a collision-limit estimate on PBE0-D3(BJ) predicts that the gas-phase reaction CoCl2(OH2) → CoCl2 + H2O (remark: not checked against measurements) has a log₁₀ of the upper-bound high-pressure-limit rate coefficient in s⁻¹ at 200 °C of 8.5, a log₁₀ of the upper-bound high-pressure-limit rate coefficient in s⁻¹ at 300 °C of 9.7 and a log₁₀ of the upper-bound high-pressure-limit rate coefficient in s⁻¹ at 400 °C of 10.6. a collision-limit estimate on ωB97M(2)//PBE0-D3(BJ) gives the gas-phase reaction Ge(OEt)4 → Ge(OEt)3 + OEt (remark: not checked against measurements) a log₁₀ of the upper-bound high-pressure-limit rate coefficient in s⁻¹ at 200 °C of -21.7, a log₁₀ of the upper-bound high-pressure-limit rate coefficient in s⁻¹ at 300 °C of -14.2 and a log₁₀ of the upper-bound high-pressure-limit rate coefficient in s⁻¹ at 400 °C of -8.9. a collision-limit estimate on r2SCAN-D4//PBE0-D3(BJ) predicts that the gas-phase reaction MoF5(OH) → MoF5 + OH (remark: not checked against measurements) has a log₁₀ of the upper-bound high-pressure-limit rate coefficient in s⁻¹ at 200 °C of -16.0, a log₁₀ of the upper-bound high-pressure-limit rate coefficient in s⁻¹ at 300 °C of -10.1 and a log₁₀ of the upper-bound high-pressure-limit rate coefficient in s⁻¹ at 400 °C of -5.9. a collision-limit estimate on CCSD(T)//PBE0-D3(BJ) gives the gas-phase reaction PdMe2(cod) → PdMe2 + cod (cod: 1,5-cyclooctadiene) (remark: not checked against measurements) a log₁₀ of the upper-bound high-pressure-limit rate coefficient in s⁻¹ at 200 °C of 0.9, a log₁₀ of the upper-bound high-pressure-limit rate coefficient in s⁻¹ at 300 °C of 4.2 and a log₁₀ of the upper-bound high-pressure-limit rate coefficient in s⁻¹ at 400 °C of 6.4. a collision-limit estimate on ωB97M-V//PBE0-D3(BJ) gives the gas-phase reaction [In(OiPr)]2 → 2 In(OiPr) (remark: not checked against measurements) a log₁₀ of the upper-bound high-pressure-limit rate coefficient in s⁻¹ at 200 °C of 2.6, a log₁₀ of the upper-bound high-pressure-limit rate coefficient in s⁻¹ at 300 °C of 5.6 and a log₁₀ of the upper-bound high-pressure-limit rate coefficient in s⁻¹ at 400 °C of 7.7. a collision-limit estimate on ωB97M(2)//PBE0-D3(BJ) gives the gas-phase reaction [CoCl2]2 → 2 CoCl2 (remark: not checked against measurements; a ground state's spin is unsure) a log₁₀ of the upper-bound high-pressure-limit rate coefficient in s⁻¹ at 200 °C of 3.3, a log₁₀ of the upper-bound high-pressure-limit rate coefficient in s⁻¹ at 300 °C of 5.7 and a log₁₀ of the upper-bound high-pressure-limit rate coefficient in s⁻¹ at 400 °C of 7.5. a collision-limit estimate on PBE0-D3(BJ) predicts that the gas-phase reaction [Ga(vinyl)3]2 → 2 Ga(vinyl)3 (remark: not checked against measurements; the dimer is a loose pair) has a log₁₀ of the upper-bound high-pressure-limit rate coefficient in s⁻¹ at 200 °C of 11.7 and a log₁₀ of the upper-bound high-pressure-limit rate coefficient in s⁻¹ at 300 °C of 13.0. a collision-limit estimate on ωB97M-V//PBE0-D3(BJ) predicts that the gas-phase reaction WCl2(NH2)4 → WCl2(NH2)3 + NH2 (remark: not checked against measurements) has a log₁₀ of the upper-bound high-pressure-limit rate coefficient in s⁻¹ at 200 °C of -1.1, a log₁₀ of the upper-bound high-pressure-limit rate coefficient in s⁻¹ at 300 °C of 2.3 and a log₁₀ of the upper-bound high-pressure-limit rate coefficient in s⁻¹ at 400 °C of 4.6. a collision-limit estimate on PBE0-D3(BJ) gives the gas-phase reaction [Hf(OEt)4]2 → 2 Hf(OEt)4 (remark: not checked against measurements) a log₁₀ of the upper-bound high-pressure-limit rate coefficient in s⁻¹ at 200 °C of 7.6, a log₁₀ of the upper-bound high-pressure-limit rate coefficient in s⁻¹ at 300 °C of 10.5 and a log₁₀ of the upper-bound high-pressure-limit rate coefficient in s⁻¹ at 400 °C of 12.4. a collision-limit estimate on CCSD(T)//PBE0-D3(BJ) predicts that the gas-phase reaction Cd(OH) → Cd + OH (remark: not checked against measurements) has a log₁₀ of the upper-bound high-pressure-limit rate coefficient in s⁻¹ at 200 °C of 0.7, a log₁₀ of the upper-bound high-pressure-limit rate coefficient in s⁻¹ at 300 °C of 3.1 and a log₁₀ of the upper-bound high-pressure-limit rate coefficient in s⁻¹ at 400 °C of 4.9. a collision-limit estimate on CCSD(T)//PBE0-D3(BJ) predicts that the gas-phase reaction Al(nPr)3 → Al(nPr)2 + nPr (remark: not checked against measurements) has a log₁₀ of the upper-bound high-pressure-limit rate coefficient in s⁻¹ at 200 °C of -15.0, a log₁₀ of the upper-bound high-pressure-limit rate coefficient in s⁻¹ at 300 °C of -8.7 and a log₁₀ of the upper-bound high-pressure-limit rate coefficient in s⁻¹ at 400 °C of -4.2. a collision-limit estimate on ωB97M(2)//PBE0-D3(BJ) gives the gas-phase reaction VO(OEt)3 → VO(OEt)2 + OEt (remark: not checked against measurements) a log₁₀ of the upper-bound high-pressure-limit rate coefficient in s⁻¹ at 200 °C of -21.8, a log₁₀ of the upper-bound high-pressure-limit rate coefficient in s⁻¹ at 300 °C of -14.5 and a log₁₀ of the upper-bound high-pressure-limit rate coefficient in s⁻¹ at 400 °C of -9.4.